First-principles data

revTPSS gives Re4CrSi3 (space group I4/mcm) (remark: doubtful: it includes the strain energy of another functional's geometry) a formation energy of -0.25 eV per atom.
r2SCAN+D4 gives a nanosheet of In3GaSe3S (space group Pmc21) (1 layer thick) (remark: doubtful) an ionization potential of 6.30 eV.